DFT results

CrNiS$_{2}$ (R3m, rhombohedral) | r²SCAN+rVV10 | largest atomic moment 2.75 μB | magnetisation 0.40 T | size of the spin polarisation at Fermi level 74 % | lead of parallel spins over the best other order 22 meV per magnetic atom
VSbO4 (I41md) | PBE+U (remark: the magnetic order is undecided) | largest atomic moment 1.53 μB | magnetisation 0.34 T | lead of parallel spins over the best other order 0.0 meV per magnetic atom
BaSr3Nb2Mo2O12 (P-4) | r2SCAN meta-GGA | largest atomic moment 1.35 μB | magnetisation 0.00 T | lead of parallel spins over the best other order -173 meV per magnetic atom
NbK$_{3}$H$_{6}$ (P2$_{1}$/c, monoclinic) | r2SCAN meta-GGA | largest atomic moment 0.71 μB | magnetisation 0.00 T | lead of parallel spins over the best other order -2 meV per magnetic atom
CeGaSi2 (P-3m1) | r2SCAN meta-GGA | largest atomic moment 0.88 μB | magnetisation 0.14 T | size of the spin polarisation at Fermi level 48 %
3R-NbS$_{2}$ | r²SCAN+rVV10 | largest atomic moment 0.43 μB | magnetisation 0.00 T | lead of parallel spins over the best other order -9 meV per magnetic atom
LaAc3Fe4O12 (Im-3m) | r²SCAN+U | largest atomic moment 3.89 μB | magnetisation 0.00 T | lead of parallel spins over the best other order -316 meV per magnetic atom
spinel Fe$_{2}$NiO$_{4}$ (Fd$\bar{3}$m, cubic) | r²SCAN+U | largest atomic moment 4.00 μB | magnetisation 1.24 T | lead of parallel spins over the best other order -59 meV per magnetic atom; vs measured: ordered moment 4.73 μB (inverse spinel, for Fe, octahedral B site, neutron diffraction), saturation magnetisation 0.339 T (spinel, 290 K)
MnNi$_{2}$F$_{8}$ (P$\bar{1}$, triclinic) | r²SCAN+rVV10 | largest atomic moment 2.48 μB | magnetisation 0.28 T | lead of parallel spins over the best other order -25 meV per magnetic atom
CrO$_{2}$H$_{2}$ (I4$_{1}$22, tetragonal) | r2SCAN meta-GGA | largest atomic moment 2.95 μB | magnetisation 0.00 T | lead of parallel spins over the best other order -31 meV per magnetic atom
MnMg$_{2}$O$_{3}$ (P$\bar{3}$m1, trigonal) | r²SCAN+U | largest atomic moment 4.25 μB | magnetisation 0.00 T | lead of parallel spins over the best other order -46.4 meV per magnetic atom
FeLiF$_{4}$ (C2, monoclinic) | DFT (PBE) | largest atomic moment 3.82 μB | magnetisation 0.30 T | lead of parallel spins over the best other order -106 meV per magnetic atom
AlFeCoO$_{4}$ (Imma, orthorhombic) | r²SCAN+U | largest atomic moment 4.02 μB | magnetisation 1.32 T | lead of parallel spins over the best other order 5 meV per magnetic atom; vs measured: AlFeCoO4 (spinel, Fd-3m): saturation moment per atom 0.133 μB (0 K)
ZnMnO2 (I-42d) | r²SCAN+U | largest atomic moment 4.01 μB | magnetisation 0.00 T | lead of parallel spins over the best other order -100 meV per magnetic atom
MnAs (P6/mmm, hexagonal) | r2SCAN meta-GGA | largest atomic moment 3.57 μB | magnetisation 0.33 T | size of the spin polarisation at Fermi level 5 % | lead of parallel spins over the best other order -14 meV per magnetic atom; vs measured: MnAs (NiAs type, P63/mmc): ordered moment 3.4 μB (for Mn); MnAs (P63/mmc): saturation magnetisation 1.09 T (extrapolated to 0 K)
VLaSrO$_{4}$ (C2, monoclinic) | r²SCAN+U | largest atomic moment 1.43 μB | magnetisation 0.00 T | lead of parallel spins over the best other order -17 meV per magnetic atom
WNiN$_{2}$ (Cmcm, orthorhombic) | DFT (PBE) | largest atomic moment 0.90 μB | magnetisation 0.00 T | size of the spin polarisation at Fermi level 0.0 % | lead of parallel spins over the best other order -38 meV per magnetic atom
CsLiFe2O4 (P21) | r2SCAN meta-GGA | largest atomic moment 3.52 μB | magnetisation 0.00 T | lead of parallel spins over the best other order -416 meV per magnetic atom
Mn$_{2}$LiO$_{4}$ (Imma, orthorhombic) | r2SCAN meta-GGA | largest atomic moment 3.23 μB | magnetisation 0.00 T | lead of parallel spins over the best other order -32 meV per magnetic atom
Co$_{2}$La$_{3}$O$_{7}$ (Imm2, orthorhombic) | r²SCAN+U (remark: the magnetic order is undecided) | largest atomic moment 2.26 μB | magnetisation 0.38 T | size of the spin polarisation at Fermi level 100 % | lead of parallel spins over the best other order 0.0 meV per magnetic atom
Tl2MnSe4 (I-4) | r2SCAN meta-GGA | largest atomic moment 4.24 μB | magnetisation 0.00 T | lead of parallel spins over the best other order -23.2 meV per magnetic atom
Fe$_{3}$O$_{4}$ (I4$_{1}$/amd, tetragonal) | r²SCAN+U | largest atomic moment 4.00 μB | magnetisation 0.91 T | lead of parallel spins over the best other order -102 meV per magnetic atom; vs measured: Fe3O4 (Fd-3m): ordered moment 3.82 μB (single crystal, for Fe, 298 K, A (tetrahedral) site, 1.2% Ti, room temperature uncertain); Fe3O4 (inverse spinel, Fd-3m): saturation magnetisation 0.603 T (saturation)
Mn2FeF7 (C2/m) | r²SCAN+U | largest atomic moment 4.11 μB | magnetisation 0.41 T | lead of parallel spins over the best other order -77 meV per magnetic atom
MgFeMo2O8 (P2/c) | r²SCAN+U (remark: the magnetic order is undecided) | largest atomic moment 3.42 μB | magnetisation 0.35 T
cubic perovskite NiKF$_{3}$ | HSE06 hybrid DFT | largest atomic moment 1.75 μB | magnetisation 0.00 T | lead of parallel spins over the best other order -67 meV per magnetic atom; vs measured: ordered moment 2.2 μB (cubic, for Ni, 4.2 K)
Fe$_{2}$LiF$_{6}$ (C2, monoclinic) | r²SCAN+U | largest atomic moment 4.09 μB | magnetisation 0.12 T | lead of parallel spins over the best other order -51 meV per magnetic atom
Fe$_{2}$Mn$_{4}$Na$_{5}$Sb$_{6}$ (P1, triclinic) | r2SCAN meta-GGA | largest atomic moment 4.17 μB | magnetisation 0.00 T | lead of parallel spins over the best other order -202 meV per magnetic atom
MnTaO4 (P21/c) | r²SCAN+U (remark: the magnetic order is undecided) | largest atomic moment 3.38 μB | magnetisation 0.69 T | lead of parallel spins over the best other order 0.7 meV per magnetic atom
Cr$_{3}$AlZn$_{2}$Se$_{8}$ (R$\bar{3}$m, rhombohedral) | r2SCAN meta-GGA | largest atomic moment 2.91 μB | magnetisation 0.00 T | lead of parallel spins over the best other order -7 meV per magnetic atom
VOBr (Pmmn, orthorhombic) | r2SCAN meta-GGA | largest atomic moment 1.50 μB | magnetisation 0.00 T | lead of parallel spins over the best other order -13 meV per magnetic atom
VHfF$_{8}$ (C2/c, monoclinic) | r²SCAN+rVV10 (remark: the magnetic order is undecided) | largest atomic moment 0.75 μB | magnetisation 0.09 T | lead of parallel spins over the best other order 0.0 meV per magnetic atom
VFeCoO$_{5}$ (C2/m, monoclinic) | r²SCAN+U | largest atomic moment 3.92 μB | magnetisation 0.00 T | lead of parallel spins over the best other order -50 meV per magnetic atom